HSE06 on r2SCAN geometries run on amorphous In-Ga-Zn oxide (In:Ga:Zn = 2:3:1), O atom (bonded to 1 In and 2 Ga; 3.00 Å from the defect) at an O vacancy (charge +2; the missing O was bonded to 1 In, 1 Ga and 1 Zn; nearest metals In at 2.8 Å, Zn at 2.9 Å, Ga at 3.1 Å, In at 3.3 Å and Ga at 3.5 Å) (remark: such values missed their lab check; a learned potential made the glass; includes a lasting rearrangement of the glass) finished: ¹⁷O quadrupolar coupling constant C_Q = 6.53 MHz
r2SCAN run on amorphous gallium zinc oxide with an atomic Ga:Zn ratio of 1:5, O atom (bonded to 1 Ga and 2 Zn; 3.94 Å from the defect) at interstitial H (charge +1; as a hydroxyl; nearest metals Zn at 2.4 Å, Zn at 2.6 Å, Zn at 2.6 Å, Zn at 2.6 Å and Zn at 2.7 Å) (remark: such values missed their lab check; a learned potential made the glass) finished: ¹⁷O quadrupolar coupling constant C_Q = 4.22 MHz, electric-field-gradient (EFG) asymmetry η = 0.58
r2SCAN run on low-density amorphous InGaZnO4 (5.24 g/cm³), O atom (bonded to 1 In and 2 Ga at 1.86 to 2.23 Å), pristine, quenched model 3 (remark: such values missed their lab check; a learned potential made the glass) finished: ¹⁷O quadrupolar coupling constant C_Q = 5.75 MHz, electric-field-gradient (EFG) asymmetry η = 0.14
r2SCAN run on amorphous indium zinc oxide with an atomic In:Zn ratio of 1:3, O atom (bonded to 1 In and 3 Zn; 3.56 Å from the defect) at an O vacancy holding one H (charge +1; as H on metal; the missing O was bonded to 1 In and 3 Zn; nearest metals In at 1.9 Å, Zn at 2.0 Å, Zn at 2.0 Å, Zn at 2.3 Å and Zn at 3.4 Å) (remark: such values missed their lab check; a learned potential made the glass; includes a lasting rearrangement of the glass) finished: ¹⁷O quadrupolar coupling constant C_Q = 4.22 MHz, electric-field-gradient (EFG) asymmetry η = 0.38
HSE06 on r2SCAN geometries run on a-InGaZnO (In:Ga:Zn = 1:4:1), O atom (bonded to 3 Ga; 3.14 Å from the defect) at an O vacancy (charge +2; the missing O was bonded to 1 In and 2 Ga; nearest metals Ga at 1.7 Å, Ga at 2.1 Å, In at 2.8 Å, Zn at 3.0 Å and Ga at 3.4 Å) (remark: such values missed their lab check; a learned potential made the glass) finished: ¹⁷O quadrupolar coupling constant C_Q = 4.00 MHz
r2SCAN with semicore states run on a-Ga2O3, O atom (bonded to 3 Ga at 1.87 to 2.07 Å), pristine, quenched model 4 (remark: such values missed their lab check; a learned potential made the glass) finished: ¹⁷O quadrupolar coupling constant C_Q = 5.86 MHz
r2SCAN run on amorphous In-Ga-Zn oxide (In:Ga:Zn = 2:1:2), O atom (bonded to 1 In, 1 Ga and 2 Zn; 3.05 Å from the defect) at interstitial H (charge +1; as a hydroxyl; nearest metals Zn at 2.5 Å, Zn at 2.5 Å, Zn at 2.5 Å, In at 2.6 Å and In at 2.7 Å) (remark: such values missed their lab check; a learned potential made the glass; the structure isn't a minimum in HSE06) finished: ¹⁷O quadrupolar coupling constant C_Q = -1.82 MHz, electric-field-gradient (EFG) asymmetry η = 0.38
HSE06 on r2SCAN geometries run on a-InGaZnO (In:Ga:Zn = 1:3:2), O atom (bonded to 1 In, 1 Ga and 2 Zn; to 2 Ga and 1 Zn without the defect; 3.82 Å from the defect) at interstitial H (charge -1; as a hydroxyl; nearest metals Ga at 2.4 Å, In at 2.7 Å, In at 2.8 Å, Ga at 3.1 Å and Zn at 3.4 Å) (remark: such values missed their lab check; a learned potential made the glass; metals trap two of the electrons, and in HSE06 such forms are almost never as stable as charge +1) finished: ¹⁷O quadrupolar coupling constant C_Q = 2.04 MHz
r2SCAN run on amorphous indium gallium oxide with an atomic In:Ga ratio of 1:5, O atom (bonded to 2 Ga; to 3 Ga without the defect; 3.50 Å from the defect) at interstitial H (charge +1; as a hydroxyl; nearest metals Ga at 2.3 Å, Ga at 2.4 Å, Ga at 2.5 Å, Ga at 2.8 Å and Ga at 3.4 Å) (remark: such values missed their lab check; a learned potential made the glass; includes a lasting rearrangement of the glass; the sign means little, as η is near 1) finished: ¹⁷O quadrupolar coupling constant C_Q = 4.54 MHz, electric-field-gradient (EFG) asymmetry η = 0.92
r2SCAN run on a-InGaZnO (In:Ga:Zn = 2:1:1), O atom (bonded to 2 Ga and 2 Zn at 1.85 to 2.12 Å), pristine, quenched model 7 (remark: such values missed their lab check; a learned potential made the glass) finished: ¹⁷O quadrupolar coupling constant C_Q = -3.18 MHz, electric-field-gradient (EFG) asymmetry η = 0.69
r2SCAN run on amorphous In-Ga-Zn oxide (In:Ga:Zn = 3:1:2), O atom (bonded to 2 In and 1 Ga; 3.56 Å from the defect) at an O vacancy (charge 0; the missing O was bonded to 4 In; nearest metals In at 1.7 Å, In at 2.1 Å, In at 2.2 Å, In at 2.4 Å and Ga at 3.4 Å) (remark: such values missed their lab check; a learned potential made the glass; includes a lasting rearrangement of the glass) finished: ¹⁷O quadrupolar coupling constant C_Q = 5.02 MHz, electric-field-gradient (EFG) asymmetry η = 0.59
HSE06 on r2SCAN geometries run on a-InGaZnO (In:Ga:Zn = 1:1:2), O atom (bonded to 2 In and 2 Zn; 2.97 Å from the defect) at interstitial H (charge -1; as H on metal; nearest metals Zn at 1.7 Å, Ga at 1.7 Å, Zn at 2.9 Å, Zn at 3.0 Å and In at 3.3 Å) (remark: such values missed their lab check; a learned potential made the glass; usually not the lowest form at this charge; includes a lasting rearrangement of the glass) finished: ¹⁷O quadrupolar coupling constant C_Q = -1.51 MHz
r2SCAN with semicore states run on amorphous In-Ga-Zn oxide (In:Ga:Zn = 1:2:1), O atom (bonded to 1 In, 2 Ga and 1 Zn at 1.85 to 2.44 Å), defect-free, quenched sample 1 (remark: such values missed their lab check; a learned potential made the glass; the sign means little, as η is near 1) finished: ¹⁷O quadrupolar coupling constant C_Q = -3.30 MHz
LAK on r2SCAN geometries run on a-InGaZnO (In:Ga:Zn = 4:2:3), O atom (bonded to 3 In at 2.09 to 2.15 Å) (the lower in coupling of 2 such), pristine, quenched model 3 (remark: such values missed their lab check; a learned potential made the glass) finished: ¹⁷O quadrupolar coupling constant C_Q = 5.02 MHz
LAK on r2SCAN geometries run on amorphous In-Ga-Zn oxide (In:Ga:Zn = 5:1:3), O atom (bonded to 1 In and 3 Zn; 3.41 Å from the defect) at an O vacancy (charge 0; the missing O was bonded to 1 Ga and 2 Zn; nearest metals Ga at 1.6 Å, Zn at 1.7 Å, Zn at 1.7 Å, Zn at 3.0 Å and Zn at 3.2 Å) (remark: such values missed their lab check; a learned potential made the glass) finished: ¹⁷O quadrupolar coupling constant C_Q = -4.37 MHz
HSE06 on r2SCAN geometries run on a-InGaZnO (In:Ga:Zn = 1:1:4), O atom (bonded to 1 Ga and 3 Zn at 1.90 to 2.15 Å), pristine, quenched model 4 (remark: such values missed their lab check; a learned potential made the glass) finished: ¹⁷O quadrupolar coupling constant C_Q = -2.94 MHz